DFT results

GW (G0W0@r2SCAN) run on KBeSb (space group P63/mmc), start: r²SCAN finished: calculated energy band gap = 1.8 eV
DFT-HSE06 run on NaCu2VSe4 (space group P1) finished: calculated energy band gap = 1.6 eV
DFT-HSE06 run on T12-Si finished: calculated energy band gap = 1.4 eV; vs measured: Si (diamond structure, Fd-3m): band gap 1.1 eV (0 K)
r2SCAN+rVV10 run on PbPtSe (space group Pca21) finished: calculated energy band gap = 0.0 eV
DFT-r2SCAN run on RbCdAs (space group P63/mmc) finished: calculated energy band gap = 0.1 eV
DFT-r2SCAN run on PbLuS2 (space group R-3m) finished: calculated energy band gap = 0.0 eV
r2SCAN+rVV10 run on ThGeTe (space group P4/nmm) finished: calculated energy band gap = 0.0 eV
DFT-r2SCAN run on Ba2LuF7 (space group P-1) finished: calculated energy band gap = 7.0 eV